We ran r2SCAN with HSE06 band edges on the Si(100)–LaSi interface, with segregated B (remark: this method failed its lab check) and found that its Schottky barrier height for electrons is 0.33 eV and its Schottky barrier height for holes is 0.79 eV.

When cubic SrMnO3(110) on an orthorhombic LaGaO3(001) substrate is calculated with r2SCAN+rVV10 with HSE06 band edges, the valence band offset Ev(SrMnO3) − Ev(LaGaO3) is 0.21 eV and the conduction band offset Ec(SrMnO3) − Ec(LaGaO3) is -3.34 eV.

When P21/c La2SiO5(010) on F-43m BP(110) is calculated with r2SCAN+rVV10, the work of separation (WoS) is 0.70 J/m2, the shortest nearest-neighbour distance across the interface is 1.42 angstrom and the interface dipole is -1.78 eV.

We ran r2SCAN+rVV10 on tetragonal MgGeAs2(001) on a cubic InP(100) substrate (remark: not checked against measurements) and found that its valence band offset Ev(MgGeAs2) − Ev(InP) is 0.19 eV and its conduction band offset Ec(MgGeAs2) − Ec(InP) is 0.36 eV.

When a Bi(0001)/BeAl2O4(101) stack is calculated with r2SCAN+rVV10 (remark: this method failed a lab check: a work of adhesion's change between two substrates), the interfacial cleavage energy is 0.41 J/m2 and the adhesion work (no more than twice the surface energy of the metal) is 0.41 J/m2.

We ran r2SCAN+rVV10 on orthorhombic MgSiN2(100) with a trigonal La2O2S(01-11) overlayer and found that its work of separation (WoS) is 1.45 J/m2, its shortest nearest-neighbour distance across the interface is 1.66 angstrom and its interface dipole is -0.92 eV.

When a La(001)/BaO-terminated BaZrO3(001) stack is calculated with r2SCAN+rVV10, the interface distance d_int is 2.75 angstrom.

We ran r2SCAN+rVV10 with HSE06 band edges on P-43m Cu3NbSe4(110) on P-4m2 InGaSb2(100) [zincblende (110)] and found that its valence band offset Ev(Cu3NbSe4) − Ev(InGaSb2) is -1.09 eV and its conduction band offset Ec(Cu3NbSe4) − Ec(InGaSb2) is 0.94 eV.

We ran r2SCAN with HSE06 band edges on the Si(111)–HfSi interface, with segregated Zn (remark: this method failed its lab check) and found that its Schottky barrier height for electrons is 0.91 eV and its Schottky barrier height for holes is 0.21 eV.

When the ML SnO/VN(100) interface is calculated with r2SCAN+rVV10 with HSE06 band edges (remark: this method failed a lab check: a barrier's change between two contacts, against spectra), the Schottky barrier height for electrons is 1.417 eV and the Schottky barrier height for holes is 2.572 eV.

When the InGaP2(001)–TiC interface is calculated with r2SCAN with HSE06 band edges (remark: this method failed a lab check: a barrier's change between two contacts on one III–V crystal; this method failed a lab check: a barrier's change between two nitrides or other such compounds on Si or Ge), the Schottky barrier height for electrons is 0.61 eV and the Schottky barrier height for holes is 1.13 eV.

We ran r2SCAN+rVV10 with HSE06 band edges on tetragonal ZrO2(100) on a cubic ScAuSn(110) substrate and found that its valence band offset Ev(ZrO2) − Ev(ScAuSn) is -4.91 eV and its conduction band offset Ec(ZrO2) − Ec(ScAuSn) is 0.62 eV.

When monolayer HfS2 on Mo(110) is calculated with r2SCAN+rVV10 (remark: the sheet didn't stay whole), the unrelaxed work of separation W_sep is 2.277 J/m2, the vertical distance between the monolayer and the surface is 2.041 angstrom, the contact work function is 4.615 eV and the ΔE_vac on adding the sheet is 0.268 eV.

When monoclinic AlNbO4(20-1) with a tetragonal Ba4Sb2O(001) overlayer is calculated with r2SCAN+rVV10, the work of separation (WoS) is 0.73 J/m2, the shortest nearest-neighbour distance across the interface is 2.55 angstrom and the interface dipole is 0.98 eV.

When the ML WS2/Sc(0001) interface is calculated with r2SCAN+rVV10 with HSE06 band edges (remark: this method failed a lab check: a barrier's change between two contacts, against spectra), the Schottky barrier height for electrons is 0.676 eV and the Schottky barrier height for holes is 1.39 eV.

We ran r2SCAN+rVV10 on rhombohedral AlF3(0001) with a tetragonal CuAl2(110) overlayer and found that its shortest nearest-neighbour distance across the interface is 1.88 angstrom and its interface dipole is -1.25 eV.

We ran r2SCAN+rVV10 on Im-3m W(111) on P63/m Ca5P3O12F(0001) and found that its shortest nearest-neighbour distance across the interface is 2.10 angstrom and its interface dipole is 1.71 eV.

We ran HSE06 on tetragonal Ga2AsP(112) [zincblende (110)] on a tetragonal Si3Ge(112) [diamond structure (110)] substrate (remark: not checked against measurements) and found that its valence band offset Ev(Ga2AsP) − Ev(Si3Ge) is -0.33 eV and its conduction band offset Ec(Ga2AsP) − Ec(Si3Ge) is 0.60 eV.

We ran r2SCAN+rVV10 on cubic LaSe(100) with a hexagonal VP(10-10) overlayer and found that its work of separation (WoS) is 1.62 J/m2, its shortest nearest-neighbour distance across the interface is 2.99 angstrom and its V_CPD is 2.69 eV.

When a Rh(001)/corundum-structured Ga2O3(01−12) stack is calculated with r2SCAN+rVV10 with HSE06 band edges, the Schottky barrier height for electrons is 1.57 eV.

When PtSTe on SnS is calculated with HSE06 with r2SCAN's spin-orbit shift, the calculated band gap of SnS is 2.126 eV and the calculated band gap of PtSTe is 1.230 eV.

When a P0.7Ga0.3O1.89N0.21/4H-SiC stack is calculated with dielectric-dependent PBE0 (remark: a learned potential made the glass), the calculated dielectric film band gap (Eg) is 7.931 eV.

When a HfTi/ZrO2 stack is calculated with r2SCAN with HSE06 band edges (remark: a learned potential made the glass; doubtful), the Schottky barrier height for holes is 4.224 eV.

We ran dielectric-dependent PBE0 on a P0.6Ho0.4O2.1/GaN stack (remark: a learned potential made the glass; 4f levels left out) and found that its calculated dielectric film band gap (Eg) is 8.563 eV.

When orthorhombic InSbS3(001) with a monoclinic NbAs2(20-1) overlayer is calculated with r2SCAN+rVV10 (remark: this method failed a lab check: work of separation), the work of separation (WoS) is 0.42 J/m2.

When rhombohedral Tl2O(0001) with an orthorhombic SnS(100) overlayer is calculated with r2SCAN+rVV10, the work of separation (WoS) is 0.37 J/m2, the shortest nearest-neighbour distance across the interface is 3.55 angstrom and the interface dipole is 0.05 eV.

When a CuZn(110)/BeO(10−10) stack is calculated with r2SCAN+rVV10 with HSE06 band edges, the Schottky barrier height for electrons is 5.07 eV.

When Bi on AlSb(001) is calculated with r2SCAN, the interface energy is 0.54 J/m2.

When tetragonal LaOF(001) with an orthorhombic Ir3Si4(100) overlayer is calculated with r2SCAN+rVV10 (remark: this method failed a lab check: work of separation), the work of separation (WoS) is 1.24 J/m2.

We ran r2SCAN+rVV10 with HSE06 band edges on the ML GaSe/Rh(100) interface (remark: this method failed a lab check: a barrier's change between two contacts, against spectra) and found that its Schottky barrier height for electrons is 1.082 eV and its Schottky barrier height for holes is 1.906 eV.

We ran r2SCAN+rVV10 with HSE06 band edges on a hexagonal ThIr5(11-21) contact on orthorhombic Cs2P3(001) (remark: this method failed a lab check: a barrier's change between two metals on one substrate) and found that its Schottky barrier height for electrons is 0.98 eV and its Schottky barrier height for holes is 0.41 eV.

We ran r2SCAN+rVV10 on a Pt(111)/rock salt-structured TaN(110) stack and found that its interface distance d_int is 1.97 angstrom.